Simulation summary

Task: estimate the DD-PBE0 result for H interstitial in amorphous Ga-Zn-O (Ga:Zn = 2:1) (remark: a learned potential made the glass; the activation energy is too high, to judge by measurements).
Answer: standard deviation over samples of the long-range migration barrier from the deepest site, charge +1 0.15 eV